TiCp(OMe)3 adsorbed on hydroxylated α-Al2O3(0001), with 15.3 bridging OH per nm², molecular adsorption, coverage 0.73 nm⁻² by rev-vdW-DF2//r2SCAN+rVV10 (remark: not checked against measurements) → adsorption energy (negative if bound) -0.89 eV
zinc-blende SiC, point defect Sc_C by r2SCAN with HSE06 band edges (remark: less sure for a partly filled d or f shell; this method missed its lab check) → transition level above valence band (+2/+1) 1.14 eV, transition level below conduction band (+2/+1) 1.08 eV
one Ni atom on free-standing monolayer 1H-WSe2 with two neighbouring empty Se columns by RPBE on r2SCAN+rVV10 geometries (remark: not checked against measurements; assumes that the spin changes freely; leaving the opening costs more) → barrier to pass through the sheet from its deepest site 1.17 eV
surface-bound Ti(CH₃C(CH₂)CH₃)Br₃ on Al₃Ti(110) with aluminum termination by rev-vdW-DF2 (remark: some starts fell apart, so it may be short-lived) → net Bader charge on the adsorbate -2.23 e, work function change on adsorption (one adsorbate per 1.4 nm²) 0.14 eV, highest harmonic wavenumber of the adsorbate 3004 cm-1
adsorbed BH₂N(C(CH₃)(NCH₃))(CH₃) on the (111) surface of iridium by detailed balance with unit sticking on r2SCAN+rVV10//rev-vdW-DF2 (remark: the same calculation in rev-vdW-DF2 missed its lab check on binding energies; a bond is so stretched that an adsorbate may be little more than its pieces; some starts fell apart, so it may be short-lived) → log10 of the desorption rate constant in s⁻¹ (200 °C) -16.7, log10 of the desorption rate constant in s⁻¹ (300 °C) -10.1, log10 of the desorption rate constant in s⁻¹ (400 °C) -5.6
interstitial H in amorphous In-Ga-Sn oxide (In:Ga:Sn = 4:1:1), charge +1, as a hydroxyl whose O is bonded to In at 2.21 Å, In at 2.22 Å, In at 2.35 Å, with the next O 1.75 Å from H by r2SCAN (remark: a learned potential made the glass; this method's wavenumbers just missed their lab check) → harmonic O-H stretch wavenumber 3203 cm-1, O-H bond length 0.990 Å, Bader charge of H 0.62 e
ZnO in P6₃mc, substitutional Li on the Zn site at the (101̄0) IDB*, charge state -1 by r2SCAN → Bader charge of Li (on the site nearest the fault plane) 0.90 e, distance from Li to its nearest atom (on the site nearest the fault plane) 1.953 Å, Bader charge of Li (far from the fault) 0.89 e, distance from Li to its nearest atom (far from the fault) 1.973 Å
bare m-HfO₂(1̄11) surface, one impact of a neutral 25 eV Ar atom, normal impact, in-plane distance from the aim point 0.80 Å for O (depth 1.2 Å) and 1.59 Å for Hf (depth 1.2 Å), sample at 0 K, depths referenced to the topmost host atom, negative outward by r2SCAN molecular dynamics (remark: one trajectory, not a mean) → kinetic energy of the slab (at 218 fs) 9.20 eV, kinetic energy of the slab (at 260 fs) 8.52 eV
aqueous reaction in which HF breaks the Ge-Ge bond of the Ge model cluster Ge(GeH₃)(OH)₂-GeH₃, 3 additional explicit water molecules, 1 M etchant, associative mechanism by r2SCAN-D4/SMD//B3LYP-D4 (remark: this method missed its lab check) → Gibbs energy of the reactant complex relative to the separated reactants (25 °C) 6.6 kJ/mol, Gibbs energy of the first intermediate relative to the separated reactants (adduct, 25 °C) 48.4 kJ/mol, Gibbs energy of the second transition state relative to the separated reactants (Ge-Ge breaks, 25 °C) 120.7 kJ/mol, Gibbs energy of the second intermediate relative to the separated reactants (with the bond broken and a new group on the center, 25 °C) 114.2 kJ/mol, Gibbs energy of the third transition state relative to the separated reactants (2 H transfers, 25 °C) 108.5 kJ/mol, Gibbs energy of the product complex relative to the separated reactants (25 °C) -1.4 kJ/mol
wurtzite GaN co-doped with Sr (8.33% of cation sites) and Ti (8.33% of cation sites), no applied stress, one quasirandom Ga₄₀Sr₄Ti₄N₄₈ supercell, lowest-energy route found for polarity inversion of 48 f.u., path unconstrained by PBEsol (remark: not checked against measurements; may be too low) → switching barrier 81.5 meV per formula unit
h-BN-like Al₀.₇₅Sc₀.₂₅N with 12.5% B substitution on the cation sublattice, layers constrained to be planar, fully relaxed, single Al₃₀Sc₁₂B₆N₄₈ SQS by r2SCAN (remark: not checked against measurements) → lattice constant a 3.303 Å, lattice constant c 4.433 Å
clean C54-TiSi₂(001), C atom (bonded to H and 2 C, and to Ti of the surface) of intact adsorbed HfCp(NMe2)3, adsorption density 0.64 nm⁻² by RPBE ΔSCF on r2SCAN+rVV10 geometries (remark: not checked against measurements; the thin slab distorts; the surface is metastable, as it has a lower form; partly dissociated, with a bond stretched by over 18%) → core-level C 1s binding-energy shift (relative to C bonded to H, 2 C and Hf in gaseous HfCp(NMe2)3, after adding the adsorbate-free surface's work function) -1.97 eV
amorphous In-Ga-Zn-O (In:Ga:Zn = 1:1:4), Zn atom (bonded to 5 O; 3.73 Å from the defect) at an O vacancy holding one H (charge +1; as H on metal; the missing O was bonded to 4 Zn; nearest metals Zn at 1.9 Å, Zn at 2.1 Å, Zn at 2.4 Å, Zn at 2.8 Å and Zn at 2.9 Å) by r2SCAN (remark: such values missed their lab check; a learned potential made the glass) → quadrupole coupling C_Q of ⁶⁷Zn -14.0 MHz, field-gradient asymmetry η 0.60
monoclinic Ga₂O₃, Gaᵢ–S_O, charge +1, Ga position with CN 6 and d(Ga–O) = 1.94–2.08 Å, plus O position with CN 3 and d(O–Ga) = 1.84–1.94 Å by r2SCAN → Bader charge of O (one atom 3.1 Å from the defect's centre) -1.29 e, Bader charge of O (one atom 4.1 Å from the defect's centre) -1.31 e, Bader charge of Ga (one atom 4.3 Å from the defect's centre) 1.92 e, Bader charge of Ga (mean over 3 atoms 4.4 Å from the defect's centre) 1.90 e, Bader charge of O (one atom 5.2 Å from the defect's centre) -1.30 e, Bader charge of Ga (one atom 5.7 Å from the defect's centre) 1.99 e
acidic Si–O hydrolysis (cluster: Si(OSiH₃)(CH₃)₂-OSiH₃, model for: low-k SiCOH, etchant: aq. H₃O⁺), 3 additional explicit water molecules, 1 M etchant, associative mechanism by B3LYP-D4/C-PCM (remark: this method missed its lab check; probably too high, as the hydronium must stay beside the bond) → Gibbs energy rise at 25 °C (between the two points that set ωB97M-V's barrier) 96.5 kJ/mol
Co in P6₃/mmc, cleavage along a (0001) plane decorated with H interstitials, 4.78 H atoms/nm² (1 per 4 primitive surface cells), charge-neutral supercell, cleaved between atomic layers 1.98 Å apart by PBEsol → change in the relaxed work of separation per H atom (its segregation energy from the crystal to the new surface, negative if it embrittles) -0.62 eV, relative change in the relaxed work of separation (from the pure crystal's) -9.4 %